DFT-HSE06 gives the (110) Sr₅Cu₂O₈ surface [I4/mmm, no. 139] (terminated by a half-occupied layer of Sr over 4 O, from the bulk band edges) (remark: The ionisation energy lies outside the usual range, so it may be wrong) a conduction band minimum below the vacuum level of -0.13 eV. DFT-HSE06 predicts that the (001) surface of Cd2Mn3O8 [C2/m] (ending in Cd over 2 O, from the bulk band edges) has a conduction band minimum below the vacuum level of 3.66 eV. DFT-HSE06 gives the (210) surface of Cs2RbYF6 [Fm-3m] (ending in F over RbYF2, from the bulk band edges) a conduction band minimum below the vacuum level of 0.23 eV. DFT-HSE06 gives the (001) surface of HfSe2S [P21/m] (ending in 2 Se over Hf, from the bulk band edges) a conduction band minimum below the vacuum level of 4.97 eV. DFT-HSE06 predicts that the (010) ordered Mg₀.₂₅Zn₀.₇₅F₂ surface [Cm, no. 8] (terminated by MgZn₃F₈ over MgZn₃F₈, from the bulk band edges) has a conduction band minimum below the vacuum level of 2.78 eV. DFT-r2SCAN predicts that the (100) surface of CaTe2O5 [P21/c] (ending in O over Te, from the bulk band edges) has a conduction band minimum below the vacuum level of 3.15 eV. DFT-r2SCAN gives the (102) Ba₂TmCu₃O₆ surface [P4/mmm, no. 123] (terminated by a half-occupied layer of Tm over O, from the bulk band edges) (remark: 4f levels left out) a conduction band minimum below the vacuum level of 3.61 eV. DFT-r2SCAN gives the (001) CaGe₄O₉ surface [C2, no. 5] (terminated by O over GeO₂ and Ge, from the bulk band edges) a conduction band minimum below the vacuum level of 4.55 eV. r²SCAN+rVV10 gives the (112) surface of Ba3InSe4Cl [I4/mcm] (ending in half a plane of In2Cl2 over Se, from the bulk band edges) a conduction band minimum below the vacuum level of 2.91 eV. r²SCAN+rVV10 predicts that the (100) Cs₃NpO₂Cl₄ surface [C2/c, no. 15] (terminated by a half-occupied layer of Cs over Cl, from the bulk band edges) has a conduction band minimum below the vacuum level of 1.92 eV. DFT-HSE06 predicts that the (110) surface of Y2MnO4(AsO4) [I-4m2] (ending in 2 O over YAs, from the bulk band edges) has a conduction band minimum below the vacuum level of 5.14 eV. DFT-HSE06 gives the (010) surface of Li2CdSiO4 [Pmn21] (ending in Li2O2 over O, from the bulk band edges) a conduction band minimum below the vacuum level of 2.53 eV. DFT-HSE06 predicts that the (101) tantalum borate surface [I4₁/amd, no. 141] (terminated by BO over O, from the bulk band edges) has a conduction band minimum below the vacuum level of 2.93 eV. DFT-HSE06 predicts that the (010) surface of Sr2VO4Cl [Pbcm] (ending in Sr over 2 O, from the bulk band edges) has a conduction band minimum below the vacuum level of 1.72 eV. r²SCAN+rVV10 predicts that the (100) BaAgScTe₃ surface [P2₁/m, no. 11] (terminated by Ag over Te, from the bulk band edges) has a conduction band minimum below the vacuum level of 3.91 eV. r²SCAN+rVV10 predicts that the (103) surface of Ag3InGa2Se6 [I-4] (ending in 3 Ag over 2 Se, from the bulk band edges) has a conduction band minimum below the vacuum level of 4.85 eV.